Formula & Symmetry & Method & Remark & Formation energy [eV per atom] \\
\hline
hexagonal Mo$_{3}$Nb$_{2}$N$_{5}$ & P-6m2 & DFT (LDA) & doubtful: it includes the strain energy of another functional's geometry & -1.04 \\
Sc2V3Rh & R-3m & OFR2 & - & -0.19 \\
tetragonal Ir$_{5}$Ta$_{4}$Sb$_{5}$ & I-4 & DFT-HSE06 & - & -0.71 \\
orthorhombic RuTiPb$_{4}$O$_{8}$ & Cmmm & DFT-r2SCAN & - & -1.63 \\
rhombohedral In$_{3}$Au$_{8}$Ag & R3m & PET-OMat-S (machine-learned potential) & - & -0.06 \\
rhombohedral ZnHg$_{2}$MgTe$_{4}$ & R3m & DFT-PBEsol & - & -0.36 \\
Hf3TiP4 & P-3m1 & DFT-r2SCAN & - & -1.40 \\
tetragonal NiPt$_{4}$ & I4/mmm & DFT-r2SCAN & - & -0.07 \\
Zn2SnSiSb4 & I-4 & DFT-PBEsol & - & 0.03 \\
B2 PtTi & - & RPA@PBEsol & doubtful: it includes the strain energy of another functional's geometry & -0.80 \\
La4Pt3Au & Pmm2 & PET-OMat-S (machine-learned potential) & - & -1.10 \\
monoclinic ordered Sc$_{0.75}$Al$_{0.25}$N & P2/m & rev-vdW-DF2 & doubtful: it includes the strain energy of another functional's geometry & -1.88 \\
tetragonal W$_{2}$Ni$_{2}$Si$_{3}$Ge & P4mm & DFT-r2SCAN & - & 0.06 \\
AlAsS2 & P2/c & DFT-r2SCAN & - & -0.63 \\
Cu2MnGa & Fm-3m & MACE-MPA-0 (machine-learned potential) & - & -0.05 \\
hexagonal SnGaY & P6/mmm & DFT-r2SCAN & doubtful: it includes the strain energy of another functional's geometry & -0.42 \\